- LiTi2V2O6 (C2), element: Li: DFT-r2SCAN average Li intercalation voltage 1.20 V
- Rh2ScP (Pnma, No. 62): DFT-PBE average volume per atom 15 Å³/atom
- NbSiCl8 (Immm, No. 71): r2SCAN+rVV10 net magnetic moment μ 0.0 μ_B/atom
- Eu2HBr4 (R-3m, No. 166): r2SCAN+U, with Eu²⁺ and U = 5 eV energy position of the first unoccupied 4f state from r²SCAN+U 10.9 eV, r2SCAN+U energy of the highest occupied 4f state 0.7 eV